bare Cu(111), ordered monolayer of the thiol C11H25NS (R-SH → RS* + ½ H2, R = 11-aminoundecyl), 5.21 molecules per nm², 2 per cell | rev-vdW-DF2 (remark: without the metal adatoms that real thiolates bind) | gauche defect count of the molecular tails 0 per cell | number of adsorbate–surface bonds averaged over the molecules 3 per molecule | mean bonding distance between sulfur in the molecule and copper in the surface 2.40 Å